{"formula": "In2TiO5", "sg": "Pnma", "xc": "MPB, on r²SCAN with the gap of HSE06", "min. pitch of two adjacent waveguides operating at 633 nm [nm]": 908}